Calculated properties

We ran MACE-MPA-0 (machine-learned potential) on HfTaIn4 in P4/mmm (+2% biaxial strain in the (001) plane) and found that its E(ε) − E(0) is 7.973 meV per atom and its average in-plane stress (tensile positive) is 2.713 GPa.

We ran r²SCAN on Ba4As2HBr in R-3m (+3% biaxial strain in the (0001) plane, other dimensions held) and found that its E(ε) − E(0) is 12.81 meV per atom and its average in-plane stress (tensile positive) is 1.820 GPa.

When KCdSbCl6 in P312 (-3% biaxial strain in the (0001) plane, other dimensions held) is calculated with SevenNet-0+D3(BJ) (machine-learned potential), the E(ε) − E(0) is 9.693 meV per atom and the average in-plane stress (tensile positive) is -1.837 GPa.

When Cd3SnSe4 in I-42m (+1% uniaxial strain along [100]) is calculated with mBEEF, the E(ε) − E(0) is 0.142 meV per atom and the uniaxial stress σ (positive in tension) is 0.184 GPa.

We ran B1WC on Li4SrSb2 in R-3m (+4.5% shear strain between [1-100] and [0001]) and found that its E(ε) − E(0) is 2.946 meV per atom and its shear stress τ is 0.912 GPa.

When hexagonal lanthana in P-3m1 (-0.75% uniaxial strain along [1-100]) is calculated with r2SCAN+SOC, the E(ε) − E(0) is 0.264 meV per atom and the uniaxial stress σ (positive in tension) is -0.681 GPa.

We ran PBEsol on Hf3ZrO8 in P-4m2 (-2.25% biaxial strain in the (100) plane) and found that its E(ε) − E(0) is 11.31 meV per atom and its average in-plane stress (tensile positive) is -7.656 GPa.

We ran SCAN+rVV10 on RuGa2 in Fddd (+2.25% biaxial strain in the (001) plane) and found that its E(ε) − E(0) is 13.94 meV per atom and its average in-plane stress (tensile positive) is 6.365 GPa.

We ran PBEsol on La4Ti3O12 in R-3 (+1.2% biaxial strain in the (11-20) plane) and found that its E(ε) − E(0) is 3.066 meV per atom and its average in-plane stress (tensile positive) is 3.321 GPa.

We ran PET-OMat-S (machine-learned potential) on wurtzite indium antimonide (+5.4% shear strain between [1-100] and [0001]) and found that its E(ε) − E(0) is 5.403 meV per atom and its shear stress τ is 0.869 GPa.

We ran PET-OMat-S (machine-learned potential) on TiPtCu4 in F-43m (+4.5% shear strain between [110] and [001]) and found that its E(ε) − E(0) is 4.972 meV per atom and its shear stress τ is 2.760 GPa.

When CdZn3S3Te in P3m1 (-0.75% uniaxial strain along [1-100]) is calculated with PBEsol, the E(ε) − E(0) is 0.278 meV per atom and the uniaxial stress σ (positive in tension) is -0.523 GPa.

We ran r2SCAN+D3(BJ) on 8H-zinc sulphide (-3.6% biaxial strain in the (10-10) plane) and found that its E(ε) − E(0) is 22.91 meV per atom and its average in-plane stress (tensile positive) is -5.367 GPa.

When chalcopyrite silver indium selenide (-4.5% uniaxial strain along [110]) is calculated with LDA, the E(ε) − E(0) is 7.720 meV per atom and the uniaxial stress σ (positive in tension) is -1.984 GPa.

We ran PBEsol on GaAl3P3Sb in Cm (-3% uniaxial strain along [010]) and found that its E(ε) − E(0) is 7.350 meV per atom and its uniaxial stress σ (positive in tension) is -3.537 GPa.

When Zn2Hg4Se5Te in P3m1 (+2% biaxial strain in the (10-10) plane) is calculated with r²SCAN, the E(ε) − E(0) is 5.032 meV per atom and the average in-plane stress (tensile positive) is 1.477 GPa.

We ran WC on aluminum (Al) (-2.4% uniaxial strain along [111]) (remark: doubtful: the k-mesh, or the interpolation on it, may be too coarse) and found that its E(ε) − E(0) is 4.115 meV per atom and its uniaxial stress σ (positive in tension) is -3.972 GPa.

We ran PBEsol on NaGeO6I in P312 (-3% biaxial strain in the (0001) plane, other dimensions held) and found that its E(ε) − E(0) is 24.16 meV per atom and its average in-plane stress (tensile positive) is -10.75 GPa.

We ran PBEsol+D3(BJ) on rock-salt cadmium sulphide in Fm-3m (+4.5% uniaxial strain along [001]) and found that its E(ε) − E(0) is 13.40 meV per atom and its uniaxial stress σ (positive in tension) is 4.874 GPa.

We ran GFN1-xTB (tight binding) on zinc-blende boron phosphide in F-43m (-1.2% uniaxial strain along [001]) and found that its E(ε) − E(0) is 1.395 meV per atom and its uniaxial stress σ (positive in tension) is -3.117 GPa.

We ran r2SCAN+D3(BJ) on ZnHfN2 in I-42d (+2.4% biaxial strain in the (001) plane) and found that its E(ε) − E(0) is 6.814 meV per atom and its average in-plane stress (tensile positive) is 3.318 GPa.

When Cs2Rb2BeAsP in R3m (+2.25% biaxial strain in the (0001) plane, other dimensions held) is calculated with PET-OMat-S (machine-learned potential), the E(ε) − E(0) is 3.904 meV per atom and the average in-plane stress (tensile positive) is 0.644 GPa.

We ran PBEsol on GaAl7N8 in Cmmm (+2% biaxial strain in the (001) plane) and found that its E(ε) − E(0) is 13.21 meV per atom and its average in-plane stress (tensile positive) is 12.31 GPa.

We ran SevenNet-l3i5 (machine-learned potential) on Rh3Sn in I4/mmm (-1% biaxial strain in the (100) plane) and found that its E(ε) − E(0) is 1.349 meV per atom and its average in-plane stress (tensile positive) is -1.430 GPa.

We ran optB86b-vdW on KGeO6I in P312 (+1.2% uniaxial strain along [1-100]) and found that its E(ε) − E(0) is 0.842 meV per atom and its uniaxial stress σ (positive in tension) is 1.624 GPa.

When ZrGeO4 in Cmmm (-3% biaxial strain in the (001) plane) is calculated with MACE-MPA-0 (machine-learned potential), the E(ε) − E(0) is 20.65 meV per atom and the average in-plane stress (tensile positive) is -9.837 GPa.

When rhombohedral tungsten disulfide (+2.4% biaxial strain in the (0001) plane) is calculated with PET-MAD-S 1.6+D3(BJ) (machine-learned potential), the E(ε) − E(0) is 20.36 meV per atom and the average in-plane stress (tensile positive) is 7.575 GPa.

When CsRb2NbSe3Te in Cm (+1% uniaxial strain along [010]) is calculated with r²SCAN, the E(ε) − E(0) is 0.180 meV per atom and the uniaxial stress σ (positive in tension) is 0.141 GPa.

We ran PET-OMat-S (machine-learned potential) on Ba2IrZnO6 in Fm-3m (+2% biaxial strain in the (001) plane, other dimensions held) (remark: not the ground state) and found that its E(ε) − E(0) is 8.804 meV per atom and its average in-plane stress (tensile positive) is 4.771 GPa.

When YMoN3 in Ama2 (+1.5% biaxial strain in the (010) plane, other dimensions held) is calculated with r²SCAN, the E(ε) − E(0) is 6.827 meV per atom and the average in-plane stress (tensile positive) is 4.800 GPa.

When Ca2LaTaO6 in C2/m (+3.38% shear strain between [100] and [010]) is calculated with r²SCAN, the E(ε) − E(0) is 0.920 meV per atom and the shear stress τ is 0.612 GPa.

We ran r2SCAN+rVV10 on γ-tellurium dioxide in P2_12_12_1 (-2.4% uniaxial strain along [100]) and found that its E(ε) − E(0) is 1.791 meV per atom and its uniaxial stress σ (positive in tension) is -1.560 GPa.